Ge2MnSe4 (R-3m), P = 2 GPa
functional: LDA
average DOS within approximately ±0.2 eV of the Fermi level: 0.474 states/eV per atom
spin polarisation in the vicinity of the Fermi level: 25.41 %
maximum spin magnetic moment on a single atom: 3.433 Bohr magnetons

Li2CsCl3 (Immm)
functional: r²SCAN+SOC
atomic volume: 24.3 A^3/atom

S2Se3Te2Zn7 (R3m)
functional: GGA-PBEsol
lowest optical-branch frequency at the BZ center (negative for an imaginary mode): 26.98 cm^-1

In2N4ScY (P4mm), (001)-plane biaxial strain: +1%
functional: r²SCAN
theoretical smallest direct gap: 1.089 eV

LiORb (P4/nmm), lattice fixed to that of KLiO
functional: GGA-PBEsol
average nearest-neighbor distance: 2.248 Å
mean Rb-site bond distance (CN = 8): 2.738 Å

Al5Ti2Zr (I4/mmm)
functional: PET-OMAD-S (machine-learned potential)
remark: without LO-TO splitting
highest optical phonon frequency at Γ: 321 cm^-1

Sr2Ca2Mg2AsP3 (Cm), +0.75% shear strain between [001] and [010]
functional: r²SCAN
lowest optical-branch frequency at the BZ center (negative for an imaginary mode): 84.12 cm^-1

As2In3 (R-3m)
functional: HSE12s
average DOS within approximately ±0.2 eV of the Fermi level: 0.234 states/eV per atom

Ti3Mo2 (I4/mmm)
functional: PET-OMAD-S (machine-learned potential)
K0: 138 GPa

Ca2OS5 (C2)
functional: r²SCAN
remark: doubtful
average high-frequency dielectric constant: 4.985
long-wavelength refractive index n∞ averaged over polarisation directions: 2.233

manganese gallium oxide (P-3m1)
functional: PBEsol+DMFT
remark: not the ground state
largest paramagnetic-state d-shell local moment at long times: 4.823 Bohr magnetons
largest equal-time local magnetic moment of any d shell: 4.840 Bohr magnetons

Sc3InN4 (Pmmm)
functional: r²SCAN
a: 3.224 Å
lattice constant b: 4.557 Å
unit-cell edge length c: 6.417 Å
calculated density: 5.384 g cm⁻³
average nearest-neighbor distance: 2.256 Å
distance from scandium to the closest atom in its first coordination shell: 2.228 Å

In2SSn (I-42d), (001)-plane biaxial strain: +1.5%
functional: SOGGA
lowest optical-branch frequency at the BZ center (negative for an imaginary mode): 35.16 cm^-1

AsGaMo (P4/nmm)
functional: GGA-PBEsol
atomic volume: 15.4 A^3/atom

Al3AsP2 (P6_3mc)
functional: vdW-DF2
atomic volume: 23.0 A^3/atom

MgHgSe2 (I-42d), +2% uniaxial strain along [001]
functional: GGA-PBEsol
lowest optical-branch frequency at the BZ center (negative for an imaginary mode): 28.18 cm^-1